Simulation summary

* In2TeS, 2D form: RPBE (remark: doubtful: it includes the strain energy of another functional's geometry) enthalpy of mixing from the two-dimensional end members InTe and InS of the same structure type 11.87 meV per atom
* In6Te5S, sheet: DFT-PBE (remark: doubtful: the cell and its end members may not have kept one structure) enthalpy of mixing from the two-dimensional end members InTe and InS of the same structure type 7.772 meV per atom
* In4TeS3, sheet: CHGNet 0.3.0 (machine-learned potential) enthalpy of mixing from the two-dimensional end members InTe and InS of the same structure type 5.764 meV per atom